## CH3CCH(ads) on the mixed Sc–Si termination of ScSi(010) (unit cell edges c < a < b)
rev-vdW-DF2 results
remark: this method missed its lab check
adsorption energy ΔE_ads (exothermic negative): -1.83 eV
energy of formation from CH4(g) and H2(g): 3.01 eV